DFT results

K6O2S [P-31m, No. 162] by rev-vdW-DF2 => volume per atom 30.7 Å³ per atom